Simulation summary

Formula	Symmetry	Theory	Energy above the hull (EAH) [meV/atom]	Atomization energy per atom [eV per atom]	Density [g/cm3]	Formation enthalpy with spin-orbit coupling [eV per atom]
NaTlW2O8	P2/c, No. 13	r2SCAN	0.0	5.52	7.86	-2.014
CdICl2	P-1, No. 2	r2SCAN+rVV10	61	2.36	4.17	-1.010